An O atom (bonded to 1 In, 2 Ga and 1 Zn at 1.88 to 2.45 Å) in amorphous InGaZnO$_{4}$ cooled from the melt at 3 K/ps (undefected host, quenched structure no. 1) was studied in LAK on r2SCAN geometries (remark: such values missed their lab check; a learned potential made the glass), where its ¹⁷O C_Q equals -4.93 MHz.